Within TASK, SrLa₂Cu₃Ag₃ [P6̄2m] (uniaxial [112̄0] strain of -0.8%) is found to have a density of states within about 0.2 eV of the Fermi level of 0.567 states/eV per atom.
Within PBEsol, InGa3As3Sb [P3m1] is found to have a bulk modulus of 59 GPa.
ScGaO3 [Pmn21] was studied in HSE06, where its volume equals 11.5 Å³ per atom.
Within PBEsol, MgLa₂GeO₆ [R3̄] (-3% equibiaxial strain in (0001)) is found to have a mean in-plane stress, positive in tension of -11.26 GPa.
Nb2Ru3Sn2 [R3m] was studied in r²SCAN, where its volume equals 17.5 Å³ per atom.
Within r2SCAN+rVV10, CoGaAl₂ [Cmcm] is found to have a density of states within about 0.2 eV of the Fermi level of 0.364 states/eV per atom.
Within rSCAN, RuIrO4 [Cmmm] is found to have a density of states within about 0.2 eV of the Fermi level of 0.439 states/eV per atom.
In2GaSb3 [C2/m] (C2/m order) was studied in BEEF-vdW, where its density of states within about 0.4 eV of the Fermi level equals 0.584 states/eV per atom.
Within HSE06, Hf₅MoIr₄ [P4/mmm] is found to have a density of states within about 0.2 eV of the Fermi level of 0.455 states/eV per atom.
Within r²SCAN, Ag₃Ga₂AlSeS₅ [P1] is found to have an energy of formation of -0.71 eV per atom.
Mg₂Pt₂ZnIn [P4̄m2] was studied in HSE06, where its density of states within about 0.2 eV of the Fermi level equals 0.329 states/eV per atom.
MnFePtCo [Imm2] was studied in LDA, where its density of states within about 0.4 eV of the Fermi level equals 1.404 states/eV per atom and its largest spin moment on one atom equals 2.337 μB.